Computed values

dissociation of adsorbed CH3C(CH)C(CH2)CH2 into adsorbed CH3C(C)C(CH2)CH2 and H on Ru(10-15) by rev-vdW-DF2 -> C-H distance in the transition state (breaking bond) 1.42 Å, magnitude of the transition state's imaginary frequency (rigid slab) 536 cm-1, net Bader charge on the adsorbate in the transition state -0.81 e, zero-point correction to the forward barrier -0.14 eV
C2H2* + O* → CHC* + OH* step on the (111) surface of Ir by rev-vdW-DF2 -> C-H distance in the transition state (breaking bond) 1.41 Å, H-O distance in the transition state (forming bond) 1.24 Å, magnitude of the transition state's imaginary frequency (rigid slab) 1527 cm-1, net Bader charge on the adsorbate in the transition state -0.89 e, zero-point correction to the forward barrier -0.15 eV
reaction (Cp)* → cyclo[CCHCHCHCH]* + H* on Rh(111) precovered with 3.0 I per nm², lateral cell area: 1.01 nm² by rev-vdW-DF2 -> C-H distance in the transition state (breaking bond) 1.71 Å, magnitude of the transition state's imaginary frequency (rigid slab) 790 cm-1, net Bader charge on the adsorbate in the transition state -0.26 e, zero-point correction to the forward barrier -0.18 eV
CHC(O)CC(C)O* + O* → CC(O)CC(C)O* + OH* step on the (321) surface of Mo by rev-vdW-DF2 -> C-H distance in the transition state (breaking bond) 1.51 Å, H-O distance in the transition state (forming bond) 1.19 Å, magnitude of the transition state's imaginary frequency (rigid slab) 1443 cm-1, net Bader charge on the adsorbate in the transition state -4.05 e, zero-point correction to the forward barrier -0.14 eV